Calculated properties

gas-phase protolysis Rh(MeCp)(chd) + HCl → Rh(chd)Cl + MeCpH, MeCpH: 1-methylcyclopentadiene, chd: 1,3-cyclohexadiene by ωB97X-D3(BJ) -> entropy of activation at 298 K with respect to the free reactants (singlet channel, 1 bar standard state) -148.9 J/(mol K), zero-point energy correction to the activation enthalpy from separated reactants (singlet pathway) 4.4 kJ/mol
the gas-phase addition MoO2F2 + SiH4 → Mo(SiH3O)(OH)F2 by ωB97X-D3(BJ) -> entropy of activation at 298 K with respect to the free reactants (singlet channel, 1 bar standard state) -145.9 J/(mol K), zero-point energy correction to the activation enthalpy from separated reactants (singlet pathway) 0.7 kJ/mol